Simulation summary

formula; symmetry; system; functional; result
As1 Be2 P1 Sr1; I4mm, No. 107; neutral Vac_As defect, 25-atom host supercell; r2SCAN; "mean radial shift ⟨Δr⟩ of the defect's first neighbours (negative if inward) -0.052 Å; largest displacement of a host atom 0.116 Å"
C5 Hf1 Nb2 Ta2; C2/m, No. 12; (010)-oriented surface, 9.0 Å thick; PBEsol; γ_surf 1.76 J/m^2